Simulation summary

rev-vdW-DF2 run on SrNiCuSi [#187] (remark: doubtful: it includes the strain energy of another functional's geometry) finished: ΔEf = -0.4 eV atom⁻¹
LDA run on CuCl3 [#12] (remark: not the ground state) finished: maximum spin magnetic moment on a single atom = 0.659 Bohr magnetons